DFT results

We ran DFT (r2SCAN) on Co$_{5}$Nb$_{3}$B$_{2}$ (P4/mbm) and found that its mean Bader atomic volume of niobium is 13.2 Å^3, its mean Bader atomic volume of cobalt is 11.9 Å^3 and its mean Bader atomic volume of boron is 8.3 Å^3.

We ran DFT (r2SCAN) on Ga$_{2}$Au$_{4}$Mg$_{2}$Sr$_{3}$ (P-3m1) and found that its mean Bader atomic volume of strontium is 19.7 Å^3, its mean Bader atomic volume of magnesium is 8.7 Å^3, its mean Bader atomic volume of gold is 39.9 Å^3 and its mean Bader atomic volume of gallium is 22.7 Å^3.